DFT results

According to ωB97M-V//ωB97X-D3(BJ), gaseous SiH(NiPr2) (name: (diisopropylamido)hydridosilicon) has a ΔE for cation relaxation from the neutral equilibrium structure of -0.46 eV.
According to ωB97M-V//ωB97X-D3(BJ), gaseous MgH(NEtMe) (name: (ethylmethylamido)hydridomagnesium) has a ΔE for cation relaxation from the neutral equilibrium structure of -0.24 eV.
According to ωB97M-V//ωB97X-D3(BJ), gaseous SiF3(NH3) (name: amminetrifluorosilicon) has a ΔE for cation relaxation from the neutral equilibrium structure of -2.75 eV and a negative of the anion's reorganization energy from the neutral geometry (anion fragments into a loose complex) of -1.56 eV.
At the ωB97M-V//ωB97X-D3(BJ) level, gaseous In(iPr)3 (name: triisopropylindium) shows a ΔE for cation relaxation from the neutral equilibrium structure of -0.94 eV.
According to ωB97M-V//ωB97X-D3(BJ), gaseous SiF3(OAc) (name: (acetato)trifluorosilane) has a ΔE for cation relaxation from the neutral equilibrium structure of -0.60 eV.
At the ωB97M-V//ωB97X-D3(BJ) level, gaseous S(OMe)2 (name: dimethoxosulfur) shows a ΔE for cation relaxation from the neutral equilibrium structure of -0.60 eV.
According to ωB97M-V//ωB97X-D3(BJ), gaseous Si2H5 (name: disilanyl radical) has a ΔE for cation relaxation from the neutral equilibrium structure of -0.69 eV and a change in anion energy upon geometry optimization from the neutral structure of -0.62 eV.
At the ωB97M-V//ωB97X-D3(BJ) level, gaseous CHI (name: iodomethylene) (remark: a ground state's spin is unsure) shows a ΔE for cation relaxation from the neutral equilibrium structure of -0.54 eV and a change in anion energy upon geometry optimization from the neutral structure of -0.23 eV.
According to ωB97M-V//ωB97X-D3(BJ), gaseous Mo(N2) (name: (dinitrogen)molybdenum) has a ΔE for cation relaxation from the neutral equilibrium structure of -0.60 eV and a change in anion energy upon geometry optimization from the neutral structure of -0.03 eV.
At the ωB97M-V//ωB97X-D3(BJ) level, gaseous Ti(SiCl3)Cl3 (name: trichloro(trichlorosilyl)titanium) shows a positive-ion energy change on relaxing from the neutral's geometry (ion undergoes rearrangement) of -2.53 eV and a change in anion energy upon geometry optimization from the neutral structure of -0.65 eV.
According to ωB97M-V//ωB97X-D3(BJ), gaseous [Al(NMe2)3]2 (name: tris(dimethylamido)aluminium dimer) has a positive-ion energy change on relaxing from the neutral's geometry (ion undergoes rearrangement) of -0.75 eV.
According to ωB97M-V//ωB97X-D3(BJ), gaseous SiMe3(dmp) (name: (3-dimethylaminopropyl)trimethylsilane) has a positive-ion energy change on relaxing from the neutral's geometry (ion undergoes rearrangement) of -0.95 eV.
At the ωB97M-V//ωB97X-D3(BJ) level, gaseous ZnCl(acac) (name: (acetylacetonato)chlorozinc) shows a ΔE for cation relaxation from the neutral equilibrium structure of -0.41 eV and a change in anion energy upon geometry optimization from the neutral structure of -0.28 eV.
At the ωB97M-V//ωB97X-D3(BJ) level, gaseous Ti(C5Me5)(OMe)2 (name: dimethoxo(pentamethylcyclopentadienyl)titanium) shows a ΔE for cation relaxation from the neutral equilibrium structure of -0.19 eV.
According to ωB97M-V//ωB97X-D3(BJ), gaseous IrI(CO) (name: carbonyliodoiridium) (remark: a ground state's spin is unsure) has a ΔE for cation relaxation from the neutral equilibrium structure of -0.48 eV and a change in anion energy upon geometry optimization from the neutral structure of -0.18 eV.
According to ωB97M-V//ωB97X-D3(BJ), gaseous VCl3(NCO) (name: trichloro(isocyanato)vanadium) has a ΔE for cation relaxation from the neutral equilibrium structure of -0.37 eV and a change in anion energy upon geometry optimization from the neutral structure of -0.60 eV.
According to ωB97M-V//ωB97X-D3(BJ), gaseous GeMe3Br (name: bromotrimethylgermane) has a ΔE for cation relaxation from the neutral equilibrium structure of -0.37 eV.
At the ωB97M-V//ωB97X-D3(BJ) level, gaseous GeF4(py) (name: tetrafluoro(pyridine)germanium) shows an energy change on geometry relaxation after vertical ionization of the neutral (cation breaks into loosely associated fragments) of -0.94 eV and a change in anion energy upon geometry optimization from the neutral structure of -0.65 eV.
According to ωB97M-V//ωB97X-D3(BJ), gaseous InH2(OSiMe3) (name: dihydrido(trimethylsiloxo)indium) has a ΔE for cation relaxation from the neutral equilibrium structure of -0.95 eV and a change in anion energy upon geometry optimization from the neutral structure of -0.65 eV.
At the ωB97M-V//ωB97X-D3(BJ) level, gaseous TaF2Cl3 (name: trichlorodifluorotantalum) shows a ΔE for cation relaxation from the neutral equilibrium structure of -1.74 eV and a change in anion energy upon geometry optimization from the neutral structure of -1.00 eV.
At the ωB97M-V//ωB97X-D3(BJ) level, gaseous GaF2 (name: gallium difluoride) shows a ΔE for cation relaxation from the neutral equilibrium structure of -1.27 eV and a change in anion energy upon geometry optimization from the neutral structure of -0.44 eV.
According to ωB97M-V//ωB97X-D3(BJ), gaseous GeCl2(NEtMe) (name: dichloro(ethylmethylamido)germanium) (remark: spin-contaminated; the ion is at best metastable) has a ΔE for cation relaxation from the neutral equilibrium structure of -0.94 eV.
At the ωB97M-V//ωB97X-D3(BJ) level, gaseous GaMe2(OPh) (name: dimethyl(phenoxo)gallium) shows a ΔE for cation relaxation from the neutral equilibrium structure of -0.51 eV.
According to ωB97M-V//ωB97X-D3(BJ), gaseous Sb(NMe2) (name: (dimethylamido)antimony) (remark: a ground state's spin is unsure) has a ΔE for cation relaxation from the neutral equilibrium structure of -0.15 eV and a change in anion energy upon geometry optimization from the neutral structure of -0.07 eV.